Calculated properties

Task: estimate the HSE06 result for BaCaI4 (space group C2/m).
Answer: calculated least direct gap 4.49 eV

Q: What does r²SCAN+U give for NbScO₄ (space group Pnc2, No. 30)?
A: The formation energy is -3.44 eV per atom.

Task: estimate the r²SCAN+rVV10 result for PdSeS (space group P2₁2₁2₁, No. 19).
Answer: formation energy -0.32 eV per atom

Task: estimate the r2SCAN result for the (10-10) surface of Au7Cd (space group P-6m2).
Answer: surface energy 0.84 J/m²